formula	case	functional	remark	result
gaseous TeO2F2	name: difluorodioxotellurium	B2GP-PLYP-D3(BJ)//ωB97X-D3(BJ)	-	adiabatic electron affinity E$_{ea}$ 3.29 eV
gaseous GeH(NH3)	name: amminehydridogermanium	ωB97M-V//ωB97X-D3(BJ)	not checked against measurements	adiabatic electron affinity (anion is a weakly bound complex of fragments) 0.50 eV
gaseous RuClBr3	name: tribromochlororuthenium	B2GP-PLYP-D3(BJ)//ωB97X-D3(BJ)	not checked against measurements; a ground state's spin is unsure	adiabatic electron affinity E$_{ea}$ 3.61 eV; VDE of the anion 4.35 eV
gaseous Zr(iPr)(OMe)2	name: isopropyldimethoxozirconium	ωB97M-V//ωB97X-D3(BJ)	not checked against measurements	adiabatic electron affinity E$_{ea}$ 0.27 eV
gaseous TaCl3(OtBu)	name: (tert-butoxo)trichlorotantalum	ωB97M-V//ωB97X-D3(BJ)	not checked against measurements; spin-contaminated	adiabatic electron affinity E$_{ea}$ 1.57 eV; VDE of the anion 2.41 eV
gaseous TiOI	name: iodooxotitanium	ωB97M-V//ωB97X-D3(BJ)	not checked against measurements	adiabatic electron affinity E$_{ea}$ 1.53 eV
gaseous WBr	name: tungsten monobromide	ωB97M-V//ωB97X-D3(BJ)	not checked against measurements; includes a large, rough spin-orbit shift; a ground state's spin is unsure	adiabatic electron affinity E$_{ea}$ 1.74 eV; VDE of the anion 1.80 eV
gaseous NSi2H6	name: disilylaminyl radical	ωB97M-V//ωB97X-D3(BJ)	-	adiabatic electron affinity E$_{ea}$ 2.97 eV
gaseous Mo(CO)3(OH2)	name: aquatricarbonylmolybdenum	ωB97M-V//ωB97X-D3(BJ)	not checked against measurements	adiabatic electron affinity E$_{ea}$ 0.75 eV
gaseous HfCpCl2	name: dichloro(cyclopentadienyl)hafnium	r²SCAN-D4//ωB97X-D3(BJ)	not checked against measurements; a ground state's spin is unsure	adiabatic electron affinity E$_{ea}$ 0.66 eV; VDE of the anion 0.79 eV
gaseous GeH3(SiH3)	name: (silyl)germane	ωB97M-V//ωB97X-D3(BJ)	not checked against measurements; the ion is at best metastable	adiabatic electron affinity E$_{ea}$ -0.43 eV; VDE of the anion 0.89 eV
gaseous B(tBu)Cl2	name: (tert-butyl)dichloroborane	r²SCAN-D4//ωB97X-D3(BJ)	not checked against measurements	adiabatic electron affinity E$_{ea}$ 0.38 eV; VDE of the anion 1.38 eV
gaseous Fe(SiH3)(CO)2	name: dicarbonyl(silyl)iron	ωB97M-V//ωB97X-D3(BJ)	not checked against measurements; a ground state's spin is unsure; spin-contaminated	adiabatic electron affinity E$_{ea}$ 1.89 eV
gaseous Si(CH2tBu)Cl3	name: trichloro(neopentyl)silane	B2GP-PLYP-D3(BJ)//ωB97X-D3(BJ)	-	adiabatic electron affinity E$_{ea}$ 0.26 eV
gaseous CF3CHFCHF2	name: 1,1,1,2,3,3-hexafluoropropane	r²SCAN-D4//ωB97X-D3(BJ)	not checked against measurements	EA (adiabatic, highly elongated anion geometry) 0.34 eV; VDE (pronounced bond lengthening in the anion) 3.18 eV
gaseous Ni(OAc)	name: (acetato)nickel	B2GP-PLYP-D3(BJ)//ωB97X-D3(BJ)	not checked against measurements; a ground state's spin is unsure	adiabatic electron affinity E$_{ea}$ 0.78 eV; VDE of the anion 1.28 eV
gaseous c-C2H4O	name: ethylene oxide	ωB97M-V//ωB97X-D3(BJ)	not checked against measurements; the ion is at best metastable	EA_ad (rearranged anion structure) -0.78 eV
gaseous CF2CF2CFO	-	ωB97M-V//ωB97X-D3(BJ)	not checked against measurements	adiabatic electron affinity E$_{ea}$ 2.27 eV
gaseous CH3CHNHCHNCH(CH3)2	-	ωB97M-V//ωB97X-D3(BJ)	not checked against measurements	adiabatic electron affinity E$_{ea}$ 0.22 eV
gaseous HfCp2(NH2)2	name: diamidobis(cyclopentadienyl)hafnium	PBE0-D3(BJ)//ωB97X-D3(BJ)	not checked against measurements; more diffuse functions might bind the anion more; the ion is at best metastable	adiabatic electron affinity E$_{ea}$ -0.62 eV; VDE of the anion 0.16 eV
gaseous nBuSH	name: 1-butanethiol	ωB97M-V//ωB97X-D3(BJ)	not checked against measurements; the ion is at best metastable	adiabatic electron affinity (anion is a weakly bound complex of fragments) -0.61 eV
gaseous SiH(SMe2)	name: (dimethyl sulfide)hydridosilicon	ωB97M-V//ωB97X-D3(BJ)	not checked against measurements	adiabatic electron affinity E$_{ea}$ 0.45 eV
gaseous Si(tBu)F3	name: (tert-butyl)trifluorosilane	r²SCAN-D4//ωB97X-D3(BJ)	this method's mean absolute error is over its lab check's limit; the ion is at best metastable; a dipole-bound anion wouldn't show in this basis	adiabatic electron affinity E$_{ea}$ -0.69 eV
gaseous Y(EtCp)3	name: tris(ethylcyclopentadienyl)yttrium	B2GP-PLYP-D3(BJ)//ωB97X-D3(BJ)	not checked against measurements; more diffuse functions might bind the anion more	adiabatic electron affinity E$_{ea}$ 0.24 eV; VDE of the anion 0.20 eV
gaseous SiMeF3	name: trifluoro(methyl)silane	B2GP-PLYP-D3(BJ)//ωB97X-D3(BJ)	the ion is at best metastable	adiabatic electron affinity E$_{ea}$ -1.00 eV
gaseous CF2ICF2	-	ωB97M-V//ωB97X-D3(BJ)	not checked against measurements	adiabatic electron affinity (anion is a weakly bound complex of fragments) 3.16 eV
gaseous BuPO3H2	name: butylphosphonic acid	ωB97M-V//ωB97X-D3(BJ)	not checked against measurements; more diffuse functions might bind the anion more; the ion is at best metastable	adiabatic electron affinity E$_{ea}$ -0.40 eV; VDE of the anion 0.00 eV
gaseous Rh(MeCp)(C4H6)	name: (butadiene)(methylcyclopentadienyl)rhodium	PBE0-D3(BJ)//ωB97X-D3(BJ)	not checked against measurements; the ion is at best metastable	EA_ad (rearranged anion structure) -0.32 eV; vertical electron detachment energy of the rearranged anion 1.48 eV
gaseous TiF3	name: titanium trifluoride	CCSD(T)//ωB97X-D3(BJ)	not checked against measurements; spin-contaminated	adiabatic electron affinity E$_{ea}$ 0.98 eV; VDE of the anion 1.20 eV
gaseous (CH3)2CNCHCHNC(CH3)3	-	ωB97M-V//ωB97X-D3(BJ)	not checked against measurements	adiabatic electron affinity E$_{ea}$ 1.17 eV
gaseous GaH2(NHtBu)	name: (tert-butylamido)dihydridogallium	ωB97M-V//ωB97X-D3(BJ)	not checked against measurements; the ion is at best metastable	adiabatic electron affinity E$_{ea}$ -0.09 eV; VDE of the anion 0.71 eV
gaseous Nb(OEt)3	name: triethoxoniobium	B2GP-PLYP-D3(BJ)//ωB97X-D3(BJ)	not checked against measurements; spin-contaminated; the ion is at best metastable	adiabatic electron affinity E$_{ea}$ -0.16 eV; VDE of the anion 0.27 eV